First-principles data

Crystal  Functional  Remark  n-type Schottky barrier [eV]  p-type Schottky barrier [eV]
ZrPtGe(100)/NaTmS2(10-14) interface  r2SCAN+rVV10 with HSE06 band edges  this method failed a lab check: a barrier's change between two metals on one substrate; 4f levels left out  0.17  3.00